## thallium nickelate perovskite (P21/c)
r2SCAN+U results
net moment: 0.20 μB per atom